formula	space group	system	theory	conduction-electron plasma energy [eV]
Ga6ON5	P3m1	-	r2SCAN, from the optical spectrum	2.13
SrLa3Te4	Pm-3m	wavelength: 555, thickness: 200	PBEsol, from the optical spectrum	4.28
Sc2SCl2	P-3m1	-	r2SCAN+rVV10, from the optical spectrum	3.40
TiVC	I-42d	-	r2SCAN, from the optical spectrum	2.85